1. reaction ZrH3(SH)(g) + e⁻ → ZrH3(g) + SH⁺(g) + 2e⁻: ωB97M-V//ωB97X-D3(BJ) (remark: not checked against measurements) thermochemical threshold at 0 K 14.39 eV
2. anatase TiO2 (space group I41/amd), Cu on Ti's site, charge -2, spin 1/2, about C2v symmetry, nucleus: O with 2 Ti at 1.85 to 1.92 Å and 1 Cu at 1.98 Å, 1.98 Å from the atom with the most spin, mean of 2 alike: r2SCAN on HSE06 geometries oxygen-17 quadrupole coupling constant (QCC) -1.92 MHz, Voronoi spin population of the atom 0.048 electrons
3. 4H-SiC (space group P63mc), In on Si's site, 4H polytype, hexagonal (h) Si site, charge -1, no free-carrier scattering, 1e20 defects/cm³: r2SCAN + T-matrix and Boltzmann transport (remark: this method missed its lab check on dopants that give free carriers; the defect's scattering is probably a little low) 300 K lattice thermal conductivity k⊥c 174 W/m-K, κL ∥ c at 300 K 151 W/m-K
4. a-InGaZnO4 (cooling rate 270 K/ps), In atom (bonded to 5 O at 2.04 to 2.25 Å), pristine structure from quench run 1: LAK on r2SCAN geometries (remark: such values missed their lab check, which had only other elements; a learned potential made the glass) C_Q(¹¹⁵In) -229 MHz
5. CH3CH2I adsorbed on Ir(111) precovered with 1.9 hfac per nm², 1.61 nm² cell, hfac: hexafluoroacetylacetonate: rev-vdW-DF2 closest I(ads)–Ir(surf) contact 2.66 Å, d_C–H of the adsorbed species 1.10 Å, d_C–C of the adsorbed species 1.50 Å, d_C–I of the adsorbed species 2.22 Å
6. zinc interstitial in amorphous CaMgSi2O6, Fermi level at the middle of the band gap: DD-PBE0 on r2SCAN geometries (remark: not checked against measurements; a learned potential made the glass) minimum-energy charge state q 2 e
7. amorphous multicomponent oxide with In, Ga and Zn cations in a mole ratio of 1:3:2, Zn atom (bonded to 4 O at 1.92 to 2.00 Å), pristine structure from quench run 3: r²SCAN (remark: such values missed their lab check; a learned potential made the glass) ⁶⁷Zn quadrupolar coupling constant C_Q 19.4 MHz, electric field gradient asymmetry parameter 0.56
8. amorphous Si3N4 with 4.3×10¹⁴ cm⁻² NH2 and 4.3×10¹⁴ cm⁻² NH, reaction N-H* + SiH3Cl → N-SiH3* + HCl, lateral cell area: 1.16 nm²: optB88-vdW//r2SCAN+rVV10 (remark: r2SCAN+rVV10 missed its lab check on barriers; its edge-sharing tetrahedra may be unusually reactive; one patch of a glass that a learned potential made; the slab has a lower form) activation energy from the adsorbed state 0.67 eV, transition-state level, with the zero of energy at the separated reactants -0.22 eV
9. unsupported (111) nanosheet comprising 5 cationic layers of orthorhombic Pca21-Hf0.5Zr0.5O2, unpassivated surfaces, +1.5% equibiaxial strain, polar direction c, Hf and Zr ordered in alternate layers: r2SCAN+rVV10 (remark: not checked against measurements) average bond length in cation layer 1 from the positive polar surface 2.108 Å, average bond length in cation layer 2 from the positive polar surface 2.135 Å, average bond length in cation layer 3 from the positive polar surface 2.135 Å, average bond length in cation layer 4 from the positive polar surface 2.139 Å, average bond length in cation layer 5 from the positive polar surface 2.124 Å
10. α-cristobalite SiO2(101) with 4.9 NH2/nm², reaction N-H* + HfCl4 → N-HfCl3* + HCl (first ligand exchange), 1.63 nm² slab cell: transition-state theory on ωB97M-V//r2SCAN+rVV10 (remark: r2SCAN+rVV10 missed its lab check on barriers; the products lie above the transition state; the surface is metastable, as it has a lower form) log10(k/s⁻¹) from the adsorbed state at 100 °C -3.6, log10(k/s⁻¹) from the adsorbed state at 200 °C -0.3, log10(k/s⁻¹) from the adsorbed state at 300 °C 1.9, log10(k/s⁻¹) from the adsorbed state at 400 °C 3.4
11. gaseous ReOF3, name: trifluorooxorhenium: ωB97X-D3(BJ) maximum F-Re-O angle 126 degrees
12. rutile TiO2 with 4 In for Ti and 4 Ta for Ti in 8 formula units, lowest arrangement found, stress-free, space group P-421m, the ideal rutile cell's axes a ≤ b: PBEsol on r2SCAN+rVV10 geometries (remark: not checked against measurements) ⟨Z*aa⟩ of In 3.34 e, mean In BEC along b 3.34 e, site-averaged BEC of In along c 4.39 e, ⟨Z*aa⟩ of Ta 7.32 e, mean Ta BEC along b 7.32 e, site-averaged BEC of Ta along c 7.13 e
13. Si(100)-(2×1), with one H on each dimer atom, surface Si atom (bonded to H and 2 Si, and to C of the adsorbate; 0.1 Å above the adsorbate-free surface's top heavy atom) beside reacted COS (inserted into a surface Si-Si bond), coverage 0.85 per nm²: r2SCAN on r2SCAN+rVV10 geometries (remark: other products may be lower) Si Bader charge (ground state) 1.16 e, q_Bader(Si) with the core hole (hole charge included) -0.03 e
14. H2* + I* → HI* + H* on an Al/Sc-terminated Al3Sc(111) slab: harmonic transition-state theory on optB88-vdW//rev-vdW-DF2 (remark: the same calculation in rev-vdW-DF2 missed its lab check on barriers; a lower path, on which other bonds change too, may exist) log10 of the forward rate constant in s⁻¹ at 200 °C, per site at unit coverages -3.3, log10 of the forward rate constant in s⁻¹ at 300 °C, per site at unit coverages -0.6, log10 of the forward rate constant in s⁻¹ at 400 °C, per site at unit coverages 1.4, log10 of the reverse rate constant in s⁻¹ at 300 °C, per site at unit coverages 10.1
15. pristine Cu(111), reaction BuSH → SH* + C4H9* (BuSH = butanethiol), lateral cell area: 0.88 nm²: r2SCAN+rVV10 dTS(C–S) of the bond cleaved in the reaction 2.68 Å, lower bound on ν_imag of the transition state 159 1/cm
16. amorphous In-Ga oxide (In:Ga = 1:1), O atom (bonded to 3 Ga; 3.48 Å from the defect) at an O vacancy holding two H (charge +2; as one H on metal and a hydroxyl; the missing O was bonded to 1 In and 2 Ga; nearest metals In at 2.0 Å, Ga at 2.2 Å, Ga at 2.2 Å, Ga at 3.2 Å and In at 3.3 Å): HSE06 on r2SCAN geometries (remark: such values missed their lab check; a learned potential made the glass; the structure isn't a minimum in HSE06) ¹⁷O quadrupole coupling constant (C_Q) 6.17 MHz